1. low-density a-InGaZnO₄ (ρ = 5.24 g/cm³), O atom (of a hydroxyl; neighbours Zn at 1.95 Å (which has 4 O), Zn at 2.07 Å (4 O), In at 2.35 Å (6 O); H at 0.969 Å; 0.97 Å from the defect) at interstitial H (charge +1; as a hydroxyl; nearest metals Zn at 2.4 Å, Zn at 2.5 Å, In at 2.7 Å, Ga at 3.5 Å and In at 3.6 Å): LAK with a full core hole on r2SCAN geometries (remark: such values missed their lab check; a learned potential made the glass) ΔE_onset (O K-edge XAS, relative to the same atom without the defect) 1.68 eV, shift in the center of gravity of the O K-edge absorption relative to the same atom without the defect 0.53 eV